Task: estimate the r2SCAN result for Nb2Se3 [P21/m].
Answer: density of states within about 0.2 eV of the Fermi level 0.458 states/eV per atom

Task: estimate the PBEsol result for AlB2-type HfB2 [No. 191] (-1.6% uniaxial deformation along [0001]).
Answer: density of states within about 0.2 eV of the Fermi level 0.102 states/eV per atom, energy relative to the unstrained cell 3.468 meV/atom and uniaxial stress, positive in tension -6.974 GPa

Q: What does revPBE give for alpha-Fe (biaxially strained by +4.5% in the (111) plane)?
A: The density of states within about 0.2 eV of the Fermi level is 0.889 states/eV per atom, the mean Fermi velocity is 4.053 10⁵ m/s, the spin polarisation near the Fermi level is 36.41 % and the largest spin moment on one atom is 2.289 μB.
Experiment gives unstrained Fe (bcc, Im-3m) an ordered moment of 2.2 μB (for Fe, 0 K, neutron diffraction).

Task: estimate the r2SCAN result for TiWTaC3 [P3m1] (-1% biaxial strain in the (0001) plane).
Answer: density of states within about 0.2 eV of the Fermi level 0.328 states/eV per atom